Simulation summary

| Formula | Space group | System | Functional | Remark | Result |
|---|---|---|---|---|---|
| In3Ga2P4Sb | R3m | +0.8% biaxial strain parallel to (0001) | N12 | - | volume per atom 25 Å3/atom |
| SrZn2GaSi | I4mm | +2.4% axial strain in the [100] direction | HSE06 | - | lowest Γ-point phonon frequency excluding acoustic modes (imaginary reported as negative) 80.19 cm-1 |
| Cs2NaLuI6 | Fm-3m | - | N12 | without LO-TO splitting | highest-frequency Γ mode without LO–TO splitting 134 cm-1 |
| SrScF5 | P-1 | - | GGA-PBEsol | - | B0 49 GPa |
| SrCoAl6 | P4/mmm | - | HSE06 | - | E_form -0.2 eV per atom |
| In5B2PSb6 | R3m | - | GGA-PBEsol | - | volume per atom 28 Å3/atom |
| MgZn5O6 | P-3m1 | +0.5% axial strain in the [0001] direction | mBEEF | doubtful: the cell may not be fully relaxed | ΔE vs. the undeformed cell 0.380 meV/atom; tension-positive uniaxial stress 0.896 GPa |
| Sn3Ge2Si | Imm2 | - | GFN1-xTB (tight binding) | without LO-TO splitting | highest-frequency Γ mode without LO–TO splitting 380 cm-1 |